DFT results

When Ca2Pd6Sn in C2/m is calculated with r2SCAN meta-GGA, the permittivity at 633 nm (ε1) is -5.8 and the permittivity at 633 nm (ε2) is 16.
When ScHfTa₂C₄ in #10 is calculated with r2SCAN meta-GGA, the permittivity at 633 nm (ε1) is 8.7 and the permittivity at 633 nm (ε2) is 10.
We ran r2SCAN meta-GGA on Pd5Ag5Au2 in C2/m and found that its permittivity at 633 nm (ε1) is -6.8 and its permittivity at 633 nm (ε2) is 17.
When CaAg₂AlS₄ in #121 is calculated with r2SCAN meta-GGA, the permittivity at 633 nm (ε1) is 4.7 and the permittivity at 633 nm (ε2) is 1.2.
We ran r2SCAN meta-GGA on BaCoAl₆ in #123 and found that its permittivity at 633 nm (ε1) is 4.1 and its permittivity at 633 nm (ε2) is 21.
We ran r2SCAN+rVV10 on Sr₂CaPt in #63 and found that its permittivity at 633 nm (ε1) is -6.4 and its permittivity at 633 nm (ε2) is 9.4.
When Ba₂Ir₃PtSb₄ in #115 is calculated with r2SCAN meta-GGA, the permittivity at 633 nm (ε1) is -2.1 and the permittivity at 633 nm (ε2) is 9.3.
We ran r2SCAN meta-GGA on In₂Sn in #225 and found that its permittivity at 633 nm (ε1) is -11 and its permittivity at 633 nm (ε2) is 17.